First-principles data

With HSE06 on r²SCAN+rVV10 geometries, we obtain for a parallel bilayer of H-MoTe2 in AbA BcB stacking (at -2% biaxial strain, sites lettered from the bottom, anions in capitals) (remark: not checked against measurements) a valence-band splitting Δ_v(K) between the two highest bands of 49 meV and a ΔV (electrostatic potential averaged over atomic sites, top layer − bottom layer) of -39.5 mV. Calculations on the polar AbA BcB configuration of parallel bilayer WS2 (under a vertical pressure of 2 GPa, sites lettered from the bottom, anions in capitals) with rev-vdW-DF2 with spin-orbit coupling (remark: not checked against measurements) yield a valence-band splitting Δ_v(K) between the two highest bands of 104 meV and a ΔV (electrostatic potential averaged over atomic sites, top layer − bottom layer) of -87.9 mV.